* MgMn5SSe5 in Cm: DFT (LDA) (remark: not the ground state) net moment 1.99 μB per atom
* ordered Ba<sub>0.25</sub>Ca<sub>0.75</sub>Pb<sub>2</sub> in R32: DFT-HSE06 volume 37.2 Å³ per atom
* rock-salt MgSe in Fm-3m, -3% uniaxial strain along [111]: DFT-PBEsol lowest optical phonon at the zone centre (negative if imaginary) 197.2 cm⁻¹, mean electronic relative permittivity 6.636, long-wavelength refractive index (mean over directions) 2.576, birefringence (extraordinary less ordinary index) -0.007 [observed: unstrained MgSe (rock salt, Fm-3m): refractive index = 2.44 (at 589 nm); unstrained MgSe (rock-salt, Fm-3m): electronic permittivity = 5.95]
* TlRbCs<sub>2</sub>Cl<sub>4</sub> in I4/mmm: PBEsol+D3(BJ) (remark: without LO-TO splitting) top optical phonon 154 cm⁻¹
* CuMoNbTi in F-43m, biaxially strained by +1% in the (001) plane: TM density of states within about 0.2 eV of the Fermi level 1.000 states/eV per atom, mean Fermi velocity 3.288 10⁵ m/s
* Zn<sub>2</sub>Cd<sub>2</sub>SeTe<sub>3</sub> in R3m: GW (G0W0 from r2SCAN) computed smallest direct gap 1.216 eV
* La<sub>3</sub>As<sub>2</sub>Bi in P-3m1: rMS-RPBEl (remark: doubtful: it includes the strain energy of another functional's geometry) energy of formation -1.43 eV per atom
* Al<sub>2</sub>CuSe<sub>3</sub>I in Cm, at 8 GPa: DFT-HSE06 computed smallest direct gap 2.354 eV
* ZnPt<sub>2</sub>Rh in Cmmm, -4.5% biaxial strain in (001), no Poisson relaxation: DFT-HSE06 computed band gap 0.00 eV
* chalcopyrite AlAgS<sub>2</sub>, biaxially strained by +1.2% in the (001) plane: PBEsol+D3(BJ) energy relative to the unstrained cell 1.211 meV/atom, mean in-plane stress, positive in tension 0.715 GPa
* Cd<sub>3</sub>SeTe<sub>2</sub> in Pmm2: DFT-PBEsol computed band gap 0.39 eV
* TiGaSi in Cmcm, at 3 GPa: DFT-HSE06 lowest optical phonon at the zone centre (negative if imaginary) 113.2 cm⁻¹
* InAuPd<sub>4</sub> in C2/m, at 12 GPa: r2SCAN+SOC density of states within about 0.2 eV of the Fermi level 0.395 states/eV per atom
* TaTiC in I4<sub>1</sub>md: DFT-PBEsol bulk modulus 205 GPa
* TiTaC2 in R3m: DFT-HSE06 volume 10.8 Å³ per atom
* monoclinic Pt<sub>3</sub>Si: DFT-HSE06 computed band gap 0.00 eV
* CdGa4P4S in R3m: HLE16 mean electron mass 0.16 electron masses
* CdPbBr<sub>2</sub>I<sub>2</sub> in C2/m: evGW0@r2SCAN computed smallest direct gap 4.189 eV
* In<sub>4</sub>ZnMgO<sub>8</sub> in F-43m: PET-OMAD-S (machine-learned potential) volume 12.8 Å³ per atom
* Ga2C in P63/mmc: optB88-vdW density of states within about 0.2 eV of the Fermi level 0.106 states/eV per atom
* SnTi<sub>3</sub> in Pm-3m, biaxially strained by -0.8% in the (001) plane: DFT-PBEsol (remark: without LO-TO splitting) top optical phonon 253 cm⁻¹
* MgCd3Te4 in P-43m: TPSS (remark: doubtful: it includes the strain energy of another functional's geometry) energy of mixing from CdTe and MgTe in the F-43m structure 1.935 meV/atom
* RhNb<sub>4</sub> in I4/m: PET-OMat-S (machine-learned potential) (remark: without LO-TO splitting) top optical phonon 248 cm⁻¹
* Ag4PbSiS6 in Cm: MS1 (remark: doubtful: the gap is so narrow that the bands may be crossed or inverted) computed band gap 0.14 eV